Simulation summary

crystal	space group	case	theory	remark	surface energy σ [J m-2]
hexagonal AgPd₂Zn₆	P6̄2m	(101̄0) slab, d_slab = 19.2 Å	DFT-r2SCAN	-	1.24
Pd5Cu2Sb	I4/mmm	(100) surface, 8.1 Å film	DFT-HSE06	doubtful: it includes the strain energy of another functional's geometry	1.33
tetragonal NbTiV	P4/nmm	(110) slab, d_slab = 8.9 Å	r²SCAN+rVV10	-	2.43
monoclinic Ba₈Pd₂Pt₃	C2/m	(110) slab, d_slab = 22.9 Å	DFT-r2SCAN	-	0.45
NbRu2RhAl2	P4mm	(110) surface, 4.3 Å film	DFT-HSE06	doubtful: it includes the strain energy of another functional's geometry	2.36
LaNi4Si2	I4/mcm	(101) surface, 5.1 Å film	r²SCAN+rVV10	-	1.71
ZrNbAlC	P-3m1	(11-20) surface, 8.0 Å film	DFT-r2SCAN	-	2.30
tetragonal Cu₄YZn₂	I4/mmm	(100) slab, d_slab = 6.4 Å	DFT-r2SCAN	-	1.53